Simulation summary

* 1T'-molybdenum(IV) telluride: LDA electronic DOS in a window of about ±0.4 eV centered on the Fermi energy 0.371 states/eV per atom
* Ti2HfCN2 in P3m1, +3% uniaxial strain along [0001], other dimensions held: rSCAN electronic DOS in a window of about ±0.4 eV centered on the Fermi energy 0.348 states/eV per atom